Calculated properties

ordered GaP0.75As0.25 [No. 156], -0.5% equibiaxial strain in (11-20) by HISS => theoretical minimum vertical band gap 2.119 eV
TaHfMoS6 [No. 156] by rVV10 => bulk elastic modulus 52 GPa
Zn4SSeTe2 [No. 8], uniaxial strain ∥ [010]: -1.5% by DFT (PBEsol) (remark: without LO-TO splitting) => maximum zone-center phonon frequency (no LO-TO splitting) 300 1/cm
Nb2MnRu [No. 225] by HSE12 => softest optical mode frequency at q = 0 (negative if unstable) 189.9 1/cm
ordered Ga0.4Al0.6N [No. 160] by PET-OMAD-S (machine-learned potential) => formation energy from the elements -1.13 eV atom⁻¹
Ir2Al2Ge [No. 164] by BEEF-vdW => average DOS within approximately ±0.2 eV of the Fermi level 0.414 states/eV per atom
HfTa2Ti3N6 [No. 187] by HISS => volume 10.0 Å^3/atom
HfZrSe3Te [No. 156], -1% equibiaxial strain in (0001) by optPBE-vdW => average DOS within approximately ±0.2 eV of the Fermi level 0.200 states/eV per atom, strain-induced change in total energy 2.047 meV per atom, avg. in-plane stress (+ = tension) -1.067 GPa
InSbSe2 [No. 123] by MACE-MPA-0 (machine-learned potential) => C44 5.59 GPa, ν (Hill average) 0.353, speed of sound (longitudinal, polycrystalline) 3.080 km/s, polycrystalline shear wave velocity 1.467 km/s, elastic Debye temperature θ_D 165.1 K
Ga4P2AsSb [P-42m] by PET-OMAD-S (machine-learned potential) => formation energy from the elements -0.27 eV atom⁻¹
Mg3Sn2Se5 [R-3m] by HSE06 hybrid DFT => theoretical E_g 0.93 eV
KZn4P2As [No. 123] by PBEsol+SOC => formation energy from the elements -0.26 eV atom⁻¹